DFT results

TiN in Fm-3m (uniaxial strain ⊥ (110), zero transverse strain) was studied in DFT (r2SCAN) (remark: run without spin, though a magnetic state lies lower at the highest stress; past the first instability in r2SCAN), where its in-plane normal stress along [001] at maximum stress (tension positive) equals 36.2 GPa, its in-plane normal stress component orthogonal to [001] at the stress maximum (positive if tensile) equals 15.3 GPa, its minimum Ti–N distance at maximum stress among atoms that are neighbors in the unstrained crystal equals 2.12 Å and its longest Ti-N distance at maximum stress among pairs that are neighbours in the undeformed lattice equals 2.45 Å.

hydroxylated monoclinic HfO2(-111) at 2.3 terminal and 2.3 bridging OH per 100 Å², after adsorbing 3.1 HCl per 100 Å² (in-plane supercell area: 1.31 nm2) was studied in r²SCAN+rVV10 (remark: a rebuilt layer, which a real surface needn't reach; from a provisional projection), where its mean ICOHP in the starting surface of the oxygen–hafnium back bonds that remain intact, surface O subsequently bonded to 1 added H equals -4.42 eV and its average O-Hf back-bond ICOHP after surface modification (unbroken bonds, surface O with 1 added H) equals -4.24 eV.